## Ge-I, Si–H defect pair (Si_Ge–H_i), at the measured lattice, charge 0, spin 1/2, about C3v symmetry, nucleus: Ge with 4 Ge at 2.44 to 2.45 Å, 5.91 Å from the atom with the most spin, mean of 3 alike
DD-PBE0 on HSE06 geometries results
remark: this charge is never the stable one; probably depends on the cell's size; the isotropic part lacks core polarization
⁷³Ge Fermi contact hyperfine interaction: -17.5 MHz
b(⁷³Ge) (hyperfine tensor with A∥ = a + 2b): -0.28 MHz